DFT results

With DFT-LDA, we obtain for the (100) surface of Ba2SnBi2 [P4/mbm] (21.0 Å film) (remark: doubtful) a DOS near EF (about ±0.2 eV) of 0.486 states/eV per atom.
With optB88-vdW, we obtain for rhombohedral Sc2Hf2Zr intermetallic [R-3m] a DOS near EF (about ±0.2 eV) of 1.520 states/eV per atom.
Calculations on orthorhombic calcium palladium zinc germanide (CaPdZn2Ge) [Imm2] with DFT (PBEsol) yield a DOS near EF (about ±0.2 eV) of 0.477 states/eV per atom.
With vdW-DF3-opt2, we obtain for tetragonal lanthanum scandium bismuth antimonide (La2Sc2BiSb) [I4mm] a DOS near EF (about ±0.2 eV) of 1.536 states/eV per atom.